[GGA-PBE] orthorhombic CsAu₂Br₃ (cesium gold bromide) (Cmcm, orthorhombic): formation energy = -0.66 eV/atom